Computed values

Calculations on the reaction Rh(hfac)(CO)2* → Rh(CF3C(O)CC(CF3)O)(CO)2* + H* on Rh(111) precovered with 4.5 C2H5 per nm² (1.57 nm² cell, hfac: hexafluoroacetylacetonate) with harmonic transition-state theory on rev-vdW-DF2 (remark: this method missed its lab check on clean surfaces' barriers; the barrier may be too high, as the path starts above the reactants' lowest state; may be too fast, as any rise to the separated fragments isn't counted) yield a decadic logarithm of the forward rate coefficient in s⁻¹ at 200 °C of -2.5, a decadic logarithm of the forward rate coefficient in s⁻¹ at 300 °C of 0.1, a decadic logarithm of the forward rate coefficient in s⁻¹ at 400 °C of 1.9 and a log10 of the reactive sticking coefficient at 300 °C, neglecting site blocking by the layer of -0.1.
Calculations on the reaction Al(C2H5)2(dmap)* → Al(C2H5)2* + dmap* on Al/Cu-terminated η2-CuAl(001) (axes b < c < a) (dmap: 1-dimethylamino-2-propoxide) with harmonic transition-state theory on optB88-vdW//rev-vdW-DF2 (remark: the same calculation in rev-vdW-DF2 missed its lab check on barriers; no saddle was found on the path) yield a decadic logarithm of the forward rate coefficient in s⁻¹ at 200 °C of 5.1, a decadic logarithm of the forward rate coefficient in s⁻¹ at 300 °C of 6.8, a decadic logarithm of the forward rate coefficient in s⁻¹ at 400 °C of 8.0, a log10 of the reverse rate constant in s⁻¹ at 300 °C, per site at unit coverages of 9.0 and a log10 of the reaction probability per gas-surface collision at 300 °C of 0.0.
With harmonic transition-state theory on r2SCAN+rVV10//rev-vdW-DF2, we obtain for decomposition of SiH3N(CH3)2* to N(CH3)2* + SiH3* on C54-structured TiSi2(111) with Si termination and a precoverage of 1.7 C6H6/nm² (surface cell area 1.82 nm²) (remark: the same calculation in rev-vdW-DF2 missed its lab check on clean surfaces' barriers; the barrier may be too high, as the path starts above the reactants' lowest state; may be too fast, as any rise to the separated fragments isn't counted) a decadic logarithm of the forward rate coefficient in s⁻¹ at 200 °C of 8.4, a decadic logarithm of the forward rate coefficient in s⁻¹ at 300 °C of 9.1 and a decadic logarithm of the forward rate coefficient in s⁻¹ at 400 °C of 9.7.
With harmonic transition-state theory on optB88-vdW//rev-vdW-DF2, we obtain for *AlClF2 → *AlClF + *F on the Al/Ru-terminated RuAl(110) facet (remark: the same calculation in rev-vdW-DF2 missed its lab check on barriers) a decadic logarithm of the forward rate coefficient in s⁻¹ at 200 °C of 7.7, a decadic logarithm of the forward rate coefficient in s⁻¹ at 300 °C of 8.7, a decadic logarithm of the forward rate coefficient in s⁻¹ at 400 °C of 9.4, a log10 of the reverse rate constant in s⁻¹ at 300 °C, per site at unit coverages of 12.8 and a log10 of the reaction probability per gas-surface collision at 300 °C of 0.0.
Calculations on the reaction WOCl4* → WCl4* + O* on Si-terminated tetragonal WSi2(112) precovered with 6.4 Cl per nm² (1.24 nm² cell) with harmonic transition-state theory on RPBE//rev-vdW-DF2 (remark: the surface itself rearranges; the layer has a lower arrangement that the search missed; the saddle has no imaginary mode on a rigid slab; the layer rearranges into a higher form than its reference, and a lower one may exist; may include a further rebuilding of the surface; DFT didn't follow the whole path; the saddle is mainly another motion than the bond's breaking; may be too fast, as any rise to the separated fragments isn't counted; the reactant is unbound in this method, so this means little) yield a decadic logarithm of the forward rate coefficient in s⁻¹ at 200 °C of -17.6, a decadic logarithm of the forward rate coefficient in s⁻¹ at 300 °C of -12.6 and a decadic logarithm of the forward rate coefficient in s⁻¹ at 400 °C of -9.0.
Calculations on the reaction Ru(CH2CHCHCH2)(PhEt)* → Ru(PhEt)* + CH2CHCHCH2* on Ru(0001) precovered with 10.1 H per nm² (1.59 nm² cell, PhEt: ethylbenzene) with harmonic transition-state theory on optB88-vdW//rev-vdW-DF2 (remark: the same calculation in rev-vdW-DF2 missed its lab check on clean surfaces' barriers; an adsorbate's ring lies on the surface, and has nearly left its metal; the barrier may be far too high, as the path may not begin at the reactant's lowest pose; the search may have missed a lower arrangement of the layer; the saddle is mainly another motion than the bond's breaking; may be too fast, as any rise to the separated fragments isn't counted) yield a decadic logarithm of the forward rate coefficient in s⁻¹ at 200 °C of -1.9, a decadic logarithm of the forward rate coefficient in s⁻¹ at 300 °C of 1.0 and a decadic logarithm of the forward rate coefficient in s⁻¹ at 400 °C of 3.0.
With harmonic transition-state theory on rev-vdW-DF2, we obtain for HfBr4* + SiH3* → HfBr3* + SiH3Br* over Si-terminated HfSi(210), with the axes ordered b < c < a (remark: this method missed its lab check on barriers; close to its periodic image, so may depend on the cell's size; a lower minimum lies just before the saddle) a log10 of the site-normalized forward rate constant in s⁻¹ at unit coverages, 200 °C of -1.8, a log10 of the site-normalized forward rate constant in s⁻¹ at unit coverages, 300 °C of 0.8 and a log10 of the site-normalized forward rate constant in s⁻¹ at unit coverages, 400 °C of 2.7.
Calculations on the reaction (CH3)3CNH2* → CH3C(CH2)(CH3)NH2* + H* on Mo(110) precovered with 3.6 N(CH3)2 per nm² (1.12 nm² cell) with harmonic transition-state theory on r2SCAN+rVV10//rev-vdW-DF2 (remark: the same calculation in rev-vdW-DF2 missed its lab check on clean surfaces' barriers; the layer rearranges into a higher form than its reference, and a lower one may exist; may be too fast, as any rise to the separated fragments isn't counted) yield a decadic logarithm of the forward rate coefficient in s⁻¹ at 200 °C of 5.3, a decadic logarithm of the forward rate coefficient in s⁻¹ at 300 °C of 6.6, a decadic logarithm of the forward rate coefficient in s⁻¹ at 400 °C of 7.4 and a log10 of the reactive sticking coefficient at 300 °C, neglecting site blocking by the layer of -9.1.
Calculations on the reaction AlHF* → AlF* + H* on Pt(111) with harmonic transition-state theory on RPBE//rev-vdW-DF2 (remark: the saddle is mainly another motion than the bond's breaking) yield a decadic logarithm of the forward rate coefficient in s⁻¹ at 200 °C of 12.1, a decadic logarithm of the forward rate coefficient in s⁻¹ at 300 °C of 12.2, a decadic logarithm of the forward rate coefficient in s⁻¹ at 400 °C of 12.3 and a log10 of the reverse rate constant in s⁻¹ at 300 °C, per site at unit coverages of 0.7.
Calculations on Si3H8* → SiH3SiH2* + SiH3* over CoSi(100) terminated by Co and Si, Cl precoverage 8.5 nm⁻² (surface cell area 1.17 nm²) with harmonic transition-state theory on RPBE//rev-vdW-DF2 (remark: the surface itself rearranges; it may split as it lands; no saddle, and the path may rise further; the reactant is unbound in this method, so this means little) yield a decadic logarithm of the forward rate coefficient in s⁻¹ at 200 °C of -22.9, a decadic logarithm of the forward rate coefficient in s⁻¹ at 300 °C of -17.5 and a decadic logarithm of the forward rate coefficient in s⁻¹ at 400 °C of -13.6.
With harmonic transition-state theory on optB88-vdW//rev-vdW-DF2, we obtain for chlorine transfer to the surface (MoO2Cl2* → MoO2Cl* + Cl*) on Si-terminated Mo3Si(110) with an initial Si adatom density of 8.9 nm⁻² (surface cell area 1.35 nm²) (remark: the same calculation in rev-vdW-DF2 missed its lab check on clean surfaces' barriers; an adsorbed state may be short-lived; no saddle, as the path falls straight to the products; may be too fast, as any rise to the separated fragments isn't counted) a decadic logarithm of the forward rate coefficient in s⁻¹ at 200 °C of 10.2, a decadic logarithm of the forward rate coefficient in s⁻¹ at 300 °C of 10.6 and a decadic logarithm of the forward rate coefficient in s⁻¹ at 400 °C of 10.8.
Calculations on the reaction HF* → F* + H* on Al/Cu-terminated θ-CuAl2(101) with harmonic transition-state theory on optB88-vdW//rev-vdW-DF2 (remark: the same calculation in rev-vdW-DF2 missed its lab check on barriers) yield a decadic logarithm of the forward rate coefficient in s⁻¹ at 200 °C of 12.5, a decadic logarithm of the forward rate coefficient in s⁻¹ at 300 °C of 12.4, a decadic logarithm of the forward rate coefficient in s⁻¹ at 400 °C of 12.2, a log10 of the reverse rate constant in s⁻¹ at 300 °C, per site at unit coverages of -1.5 and a log10 of the reaction probability per gas-surface collision at 300 °C of -0.1.
Calculations on the reaction Si2H6* + Br* → SiH3SiH2* + HBr* on Mo/Si-terminated tetragonal MoSi2(110) with harmonic transition-state theory on optB88-vdW//rev-vdW-DF2 (remark: the same calculation in rev-vdW-DF2 missed its lab check on barriers; an adsorbate has partly split) yield a log10 of the site-normalized forward rate constant in s⁻¹ at unit coverages, 200 °C of 1.0, a log10 of the site-normalized forward rate constant in s⁻¹ at unit coverages, 300 °C of 3.1, a log10 of the site-normalized forward rate constant in s⁻¹ at unit coverages, 400 °C of 4.6 and a log10 of the reverse rate constant in s⁻¹ at 300 °C, per site at unit coverages of 11.8.
With harmonic transition-state theory on rev-vdW-DF2, we obtain for the reaction NiCp(NO)* → Ni(cyclo[CCHCHCHCH])(NO)* + H* on Al/Ni-terminated NiAl(110) precovered with 12.8 Al per nm² (surface cell area 0.94 nm²) (remark: this method missed its lab check on clean surfaces' barriers; the surface itself rearranges; the barrier may be too low, as DFT didn't follow the whole path; may be too fast, as any rise to the separated fragments isn't counted) a decadic logarithm of the forward rate coefficient in s⁻¹ at 200 °C of -3.4, a decadic logarithm of the forward rate coefficient in s⁻¹ at 300 °C of -0.6, a decadic logarithm of the forward rate coefficient in s⁻¹ at 400 °C of 1.4 and a log10 of the reaction probability per gas-surface collision at 300 °C of 0.0.
Calculations on the reaction Hf(N(CH3)2)2CpN* → Hf(N(CH3)2)2(Cp)* + N* on Hf/N-terminated HfN(100) with harmonic transition-state theory on RPBE//rev-vdW-DF2 (remark: only an estimate, as no saddle converged) yield a decadic logarithm of the forward rate coefficient in s⁻¹ at 200 °C of -12.5, a decadic logarithm of the forward rate coefficient in s⁻¹ at 300 °C of -8.1 and a decadic logarithm of the forward rate coefficient in s⁻¹ at 400 °C of -5.0.
Calculations on the reaction Ti(N(CH3)2)2Cl2* → Ti(N(CH3)2)2Cl* + Cl* on Al-terminated γ-TiAl(110) precovered with 7.3 CH3 per nm² (1.37 nm² cell) with harmonic transition-state theory on r2SCAN+rVV10//rev-vdW-DF2 (remark: the same calculation in rev-vdW-DF2 missed its lab check on clean surfaces' barriers; the surface itself rearranges; the layer rearranges into a lower form than its reference; an adsorbed state may be short-lived; the barrier may be far too high, as the path may not begin at the reactant's lowest pose; counts from the reactant's rearranged layer; the slab's lower magnetic state isn't used; may be too fast, as any rise to the separated fragments isn't counted) yield a decadic logarithm of the forward rate coefficient in s⁻¹ at 200 °C of 6.2, a decadic logarithm of the forward rate coefficient in s⁻¹ at 300 °C of 7.1 and a decadic logarithm of the forward rate coefficient in s⁻¹ at 400 °C of 7.8.
With harmonic transition-state theory on RPBE//rev-vdW-DF2, we obtain for cyclo[C(CH2CH3)CH2CH2CH2CH]_ads → cyclo[C(CH2CH3)CH2CH2CHCH]_ads + H_ads at the iridium (100) surface a decadic logarithm of the forward rate coefficient in s⁻¹ at 200 °C of 8.3, a decadic logarithm of the forward rate coefficient in s⁻¹ at 300 °C of 9.2, a decadic logarithm of the forward rate coefficient in s⁻¹ at 400 °C of 9.8, a log10 of the reverse rate constant in s⁻¹ at 300 °C, per site at unit coverages of 6.0 and a log10 of the reaction probability per gas-surface collision at 300 °C of -7.7.
With harmonic transition-state theory on RPBE//rev-vdW-DF2, we obtain for the reaction Co(EtCp)* + H* → Co* + EtCpH* on Co/Si-terminated CoSi2(110) (EtCpH: 1-ethylcyclopentadiene) a log10 of the site-normalized forward rate constant in s⁻¹ at unit coverages, 200 °C of 2.5, a log10 of the site-normalized forward rate constant in s⁻¹ at unit coverages, 300 °C of 4.4, a log10 of the site-normalized forward rate constant in s⁻¹ at unit coverages, 400 °C of 5.8 and a log10 of the reverse rate constant in s⁻¹ at 300 °C, per site at unit coverages of 7.0.
Calculations on the AlH3–I bond-breaking step AlH3I* → AlH3* + I* on Al-terminated D023-ZrAl3(110) with harmonic transition-state theory on RPBE//rev-vdW-DF2 yield a decadic logarithm of the forward rate coefficient in s⁻¹ at 200 °C of 11.6, a decadic logarithm of the forward rate coefficient in s⁻¹ at 300 °C of 11.7, a decadic logarithm of the forward rate coefficient in s⁻¹ at 400 °C of 11.8 and a log10 of the reverse rate constant in s⁻¹ at 300 °C, per site at unit coverages of 8.2.
With harmonic transition-state theory on r2SCAN+rVV10//rev-vdW-DF2, we obtain for the reaction PH3* → PH2* + H* on Cu(111) (remark: the same calculation in rev-vdW-DF2 missed its lab check on barriers) a decadic logarithm of the forward rate coefficient in s⁻¹ at 200 °C of 8.1, a decadic logarithm of the forward rate coefficient in s⁻¹ at 300 °C of 8.9, a decadic logarithm of the forward rate coefficient in s⁻¹ at 400 °C of 9.4, a log10 of the reverse rate constant in s⁻¹ at 300 °C, per site at unit coverages of 6.2 and a log10 of the reaction probability per gas-surface collision at 300 °C of 0.0.
With harmonic transition-state theory on RPBE//rev-vdW-DF2, we obtain for the reaction Ru(CO)4* → Ru(CO)3* + CO* on Ru/Si-terminated CsCl-type RuSi(110) precovered with 4.1 I per nm² (surface cell area 0.97 nm²) (remark: the saddle has no imaginary mode on a rigid slab; the saddle is mainly another motion than the bond's breaking; may be too fast, as any rise to the separated fragments isn't counted) a decadic logarithm of the forward rate coefficient in s⁻¹ at 200 °C of 9.7, a decadic logarithm of the forward rate coefficient in s⁻¹ at 300 °C of 10.2, a decadic logarithm of the forward rate coefficient in s⁻¹ at 400 °C of 10.5 and a log10 of the reactive sticking coefficient at 300 °C, neglecting site blocking by the layer of -9.0.
With harmonic transition-state theory on r2SCAN+rVV10//rev-vdW-DF2, we obtain for the reaction Al(EtCp)Cl2* → AlCl2* + (EtCp)* on Al/Ir-terminated IrAl(110) (remark: the same calculation in rev-vdW-DF2 missed its lab check on barriers; an adsorbate's ring lies on the surface, and has nearly left its metal) a decadic logarithm of the forward rate coefficient in s⁻¹ at 200 °C of 5.9, a decadic logarithm of the forward rate coefficient in s⁻¹ at 300 °C of 7.3 and a decadic logarithm of the forward rate coefficient in s⁻¹ at 400 °C of 8.3.
Calculations on Ta(CH3)3Cl2* → Ta(CH3)3Cl* + Cl* on the Si-terminated TaSi2(10-12) surface with 6.5 CH3/nm² preadsorbed (surface cell area 1.53 nm²) with harmonic transition-state theory on r2SCAN+rVV10//rev-vdW-DF2 (remark: the same calculation in rev-vdW-DF2 missed its lab check on clean surfaces' barriers; the surface itself rearranges; the saddle has no imaginary mode on a rigid slab; the layer rearranges into a higher form than its reference, and a lower one may exist; may be too fast, as any rise to the separated fragments isn't counted) yield a decadic logarithm of the forward rate coefficient in s⁻¹ at 200 °C of -13.1, a decadic logarithm of the forward rate coefficient in s⁻¹ at 300 °C of -9.5 and a decadic logarithm of the forward rate coefficient in s⁻¹ at 400 °C of -7.0.
Calculations on the reaction cyclo[C(CHCH)CHCHCHCH]* → CHCHCHCHCCHCH* on Ni/Si-terminated NiSi(010) (axes b < a < c) with harmonic transition-state theory on r2SCAN+rVV10//rev-vdW-DF2 (remark: the same calculation in rev-vdW-DF2 missed its lab check on barriers) yield a decadic logarithm of the forward rate coefficient in s⁻¹ at 200 °C of 1.0, a decadic logarithm of the forward rate coefficient in s⁻¹ at 300 °C of 3.2, a decadic logarithm of the forward rate coefficient in s⁻¹ at 400 °C of 4.7 and a log10 of the reverse rate constant in s⁻¹ at 300 °C of 3.1.
Calculations on the reaction SiH2I2* → SiH2I* + I* on Si-terminated IrSi(011) (axes b < a < c) precovered with 19.1 Ir per nm² (1.57 nm² cell) with harmonic transition-state theory on r2SCAN+rVV10//rev-vdW-DF2 (remark: the same calculation in rev-vdW-DF2 missed its lab check on clean surfaces' barriers; it may split as it lands; the surface itself rearranges; the saddle is mainly another motion than the bond's breaking) yield a decadic logarithm of the forward rate coefficient in s⁻¹ at 200 °C of 8.2, a decadic logarithm of the forward rate coefficient in s⁻¹ at 300 °C of 9.0 and a decadic logarithm of the forward rate coefficient in s⁻¹ at 400 °C of 9.5.
With harmonic transition-state theory on optB88-vdW//rev-vdW-DF2, we obtain for Al(N,N'-diisopropylacetamidinate)(CH3)2* → Al(CH3)2* + N,N'-diisopropylacetamidinate* on Al-terminated Ni2Al3(10-11) (iPr-amd: N,N'-diisopropylacetamidinate) (remark: the same calculation in rev-vdW-DF2 missed its lab check on barriers; the saddle has no imaginary mode on a rigid slab; the barrier may be far too high, as the path may not begin at the reactant's lowest pose; the saddle is mainly another motion than the bond's breaking) a decadic logarithm of the forward rate coefficient in s⁻¹ at 200 °C of 6.5, a decadic logarithm of the forward rate coefficient in s⁻¹ at 300 °C of 7.7, a decadic logarithm of the forward rate coefficient in s⁻¹ at 400 °C of 8.6, a log10 of the reverse rate constant in s⁻¹ at 300 °C, per site at unit coverages of 4.0 and a log10 of the reaction probability per gas-surface collision at 300 °C of 0.0.